First-principles data

Compound  Space group  Functional  Mean atomic volume [Å3/atom]
Ta2NbRu3  P4/mmm, #123  PET-OMat-S (machine-learned potential)  16.2